[RPBE on rescaled rev-vdW-DF2 geometries] Ga in place of one Mo atom in the top plane of the Mo(100) surface (remark: the same calculation in rev-vdW-DF2 missed its lab check on pure metals; reference state: run without spin, though it may be magnetic): segregation energy relative to the equivalent site 4.6 Å below the surface (negative if this site is favored) = -1.91 eV
[HSE06 on r2SCAN geometries (VASP)] aluminum phosphide (space group F-43m, No. 216), He interstitial at the (111) ISF, charge state 0 (remark: not checked against measurements): ΔE_seg, most favourable site in the fault, negative values favouring segregation = -0.185 eV
[RPBE on r2SCAN geometries] ruthenium aluminide (space group Pm-3m, No. 221), Hf substituting for Ru at the (110) antiphase boundary, displacement vector 1/2[1-11], after lateral displacement from the ideal structure (remark: not checked against measurements): E_seg at the site nearest the fault plane, negative for binding = 0.042 eV, E_seg at the most stable site near the fault, negative for binding = -0.032 eV
[PBEsol on r2SCAN geometries] tantalum (space group Im-3m, No. 229), Os replacing Ta at the peak of the γ-surface path for a 1/2[1-11] displacement on (110) (remark: not checked against measurements): E_seg at the site nearest the fault plane, negative for binding = 0.342 eV, E_seg at the most stable site near the fault, negative for binding = 0.012 eV
[BEEF-vdW on rescaled rev-vdW-DF2 geometries] Mg_Si in CoSi(100) (Co/Si-terminated, site depth 3.0 Å) (remark: the same calculation in rev-vdW-DF2 missed its lab check on pure metals): segregation energy relative to the equivalent site 4.4 Å below the surface (negative if this site is favored) = 0.00 eV
[RPBE on r2SCAN geometries] Cu (space group Fm-3m), Cd on Cu's site at the top of the slip by 1/6[11-2] on (111) (remark: not checked against measurements): E_seg at the site nearest the fault plane, negative for binding = -0.088 eV
[PBEsol on r2SCAN geometries] tungsten disilicide (space group I4/mmm, No. 139), Si-site P at a (110) planar stacking fault (SF), fault vector 1/4[1-11] (remark: not checked against measurements): E_seg at the site nearest the fault plane, negative for binding = 0.200 eV, E_seg at the most stable site near the fault, negative for binding = 0.038 eV
[RPBE on r2SCAN geometries] silver (space group Fm-3m, No. 225), Ni replacing Ag at the peak of the γ-surface path for a 1/6[11-2] displacement on (111) (remark: not checked against measurements): E_seg at the site nearest the fault plane, negative for binding = 0.025 eV, E_seg at the most stable site near the fault, negative for binding = -0.001 eV
[HSE06 on r2SCAN geometries (VASP)] silicon carbide (space group P63mc, No. 186), substitutional Ge on the C site at the (4,4) quadruple Shockley stacking fault on the (0001) plane, 4H polytype, Zhdanov symbol read towards the Si-terminated face, charge state q = 0 (remark: not checked against measurements): segregation energy E_seg from a cubic site in the bulk to the site nearest the stacking-fault plane (negative values indicate attraction) = 0.001 eV
[r²SCAN] titanium (space group P63/mmc, No. 194), Ag solute atom at an Ti lattice site near the I2 SF on (0001) (remark: not checked against measurements; this method probably overstates the magnetism): E_seg at the site nearest the fault plane, negative for binding = -0.293 eV
[RPBE on r2SCAN geometries] Ru (space group P63/mmc), S on Ru's site at the coherent twin boundary on (10-11) (remark: not checked against measurements; a lower structure may be missing): ΔE_seg (smaller-volume site in the fault plane, negative = segregation favored) = -0.949 eV
[RPBE on r2SCAN geometries] tantalum disilicide (space group P6222, No. 180), Ta-site Sc at a (0001) planar stacking fault (SF), fault vector 1/6[2-1-10] (remark: not checked against measurements): E_seg at the site nearest the fault plane, negative for binding = 0.151 eV, E_seg at the most stable site near the fault, negative for binding = 0.106 eV
[PBEsol on r2SCAN geometries] platinum (space group Fm-3m, No. 225), B interstitial at the (111) ISF (remark: not checked against measurements): ΔE_seg, most favourable site in the fault, negative values favouring segregation = -0.257 eV
[r²SCAN] indium nitride (space group P63mc, No. 186), P_N at the inversion domain boundary with the IDB* structure on the (10-10) plane, charge state 0 (remark: not checked against measurements): E_seg at the site nearest the fault plane, negative for binding = 0.112 eV, E_seg at the most stable site near the fault, negative for binding = -0.008 eV
[r²SCAN] gallium nitride (space group P63mc, No. 186), Si solute atom at an Ga lattice site near the I2 SF on (0001), charge state +1 (remark: not checked against measurements): dopant segregation energy at the site closest to the fault plane, taken from the side of the polar fault with the lower dopant energy, negative values meaning segregation is favored = 0.092 eV, dopant segregation energy at the most favorable site near the fault, taken from the side of the polar fault with the lower dopant energy, negative values meaning segregation is favored = 0.002 eV
[RPBE on r2SCAN geometries] niobium (space group Im-3m, No. 229), Si replacing Nb at the peak of the γ-surface path for a 1/2[1-11] displacement on (110) (remark: not checked against measurements): E_seg at the site nearest the fault plane, negative for binding = -0.200 eV
[r²SCAN] rhodium (space group Fm-3m, No. 225), substitutional Ni on the Rh site at the (111) intrinsic stacking fault (remark: not checked against measurements): E_seg at the site nearest the fault plane, negative for binding = -0.072 eV
[PBEsol on rescaled r2SCAN geometries (VASP)] aluminum (space group Fm-3m, No. 225), O interstitial at the (111) coherent twin boundary (remark: not checked against measurements): ΔE_seg, most favourable site in the fault, negative values favouring segregation = -0.008 eV
[HSE06 on r2SCAN geometries] zinc oxide (space group P63mc, No. 186), Se_O at the inversion domain boundary with the IDB* structure on the (10-10) plane, charge state 0 (remark: not checked against measurements): E_seg at the site nearest the fault plane, negative for binding = 0.070 eV, E_seg at the most stable site near the fault, negative for binding = -0.012 eV
[r²SCAN] gold (space group Fm-3m, No. 225), Hf replacing Au at the peak of the γ-surface path for a 1/6[11-2] displacement on (111) (remark: not checked against measurements): E_seg at the site nearest the fault plane, negative for binding = 0.068 eV, E_seg at the most stable site near the fault, negative for binding = -0.006 eV, change in fault energy per 1% of sites, estimated for a dilute random solid solution = 4.1 mJ/m²
[HSE06 on r2SCAN geometries] boron nitride (space group F-43m, No. 216), H interstitial at the (111) ISF, charge state +1 (remark: not checked against measurements): minimum segregation energy over sites in the planar fault, for the side of the polar fault on which the defect has the lower energy, negative if bound to the fault = -0.153 eV
[RPBE on r2SCAN geometries] rhenium (space group P63/mmc, No. 194), Ru solute atom at an Re lattice site near the I2 SF on (0001) (remark: not checked against measurements): E_seg at the site nearest the fault plane, negative for binding = 0.136 eV, E_seg at the most stable site near the fault, negative for binding = -0.017 eV
[r²SCAN] carbon (space group Fd-3m, No. 227), Sn substituting for C at the (111) coherent twin boundary, charge state 0 (remark: not checked against measurements): E_seg at the site nearest the fault plane, negative for binding = -0.486 eV, change in fault energy per 1% of sites, estimated for a dilute random solid solution = -14.3 mJ/m²
[RPBE on r2SCAN geometries] Al3Sc (space group Pm-3m), Ta on Sc's site at the superlattice intrinsic stacking fault on (111), with a shift of 1/3[-1-12] (remark: not checked against measurements; the reference site may not be converged): E_seg at the site nearest the fault plane, negative for binding = 0.026 eV, E_seg at the most stable site near the fault, negative for binding = -0.050 eV
[r²SCAN] indium arsenide (space group F-43m, No. 216), Mn substituting for In at the (111) coherent twin boundary, rotational twin, defect charge q = -1 (remark: not checked against measurements): dopant segregation energy at the site closest to the fault plane, taken from the side of the polar fault with the lower dopant energy, negative values meaning segregation is favored = 0.000 eV, dopant segregation energy at the most favorable site near the fault, taken from the side of the polar fault with the lower dopant energy, negative values meaning segregation is favored = -0.002 eV
[HSE06 on r2SCAN geometries (VASP)] germanium (space group Fd-3m, No. 227), Pb_Ge at the (111) extrinsic stacking fault, charge state 0 (remark: not checked against measurements): E_seg at the site nearest the fault plane, negative for binding = -0.002 eV, E_seg at the most stable site near the fault, negative for binding = -0.043 eV
[HSE06 on r2SCAN geometries] aluminum antimonide (space group F-43m, No. 216), substitutional Mn on the Al site at the (111) intrinsic stacking fault, charge state -1 (remark: not checked against measurements): dopant segregation energy at the site closest to the fault plane, taken from the side of the polar fault with the lower dopant energy, negative values meaning segregation is favored = -0.017 eV, dopant segregation energy at the most favorable site near the fault, taken from the side of the polar fault with the lower dopant energy, negative values meaning segregation is favored = -0.018 eV
[PBEsol on r2SCAN geometries] iridium (space group Fm-3m, No. 225), Sc substituting for Ir at the (111) coherent twin boundary (remark: not checked against measurements; the reference site may not be converged): E_seg at the site nearest the fault plane, negative for binding = -0.131 eV, E_seg at the most stable site near the fault, negative for binding = -0.158 eV
[r²SCAN] rhodium aluminide (space group Pm-3m, No. 221), Ru substituting for Al at the (110) antiphase boundary, displacement vector 1/2[1-11], after lateral displacement from the ideal structure (remark: not checked against measurements): E_seg at the site nearest the fault plane, negative for binding = -0.524 eV
[HSE06 on r2SCAN geometries (VASP)] silicon (space group Fd-3m, No. 227), substitutional Ge on the Si site at the (111) intrinsic stacking fault, charge state 0 (remark: not checked against measurements): E_seg at the site nearest the fault plane, negative for binding = -0.010 eV, E_seg at the most stable site near the fault, negative for binding = -0.012 eV
[PBEsol on r2SCAN geometries] nickel monoaluminide (space group Pm-3m, No. 221), Pt substituting for Ni at the (112) antiphase boundary, fault vector 1/2[11-1] (remark: not checked against measurements): E_seg at the site nearest the fault plane, negative for binding = -0.341 eV
[HSE06 on r2SCAN geometries (VASP)] InP (space group F-43m), Ga on In's site at the coherent twin boundary on (111), a rotation twin, charge 0 (remark: not checked against measurements): E_seg at the site nearest the fault plane, negative for binding = 0.016 eV, E_seg at the most stable site near the fault, negative for binding = 0.001 eV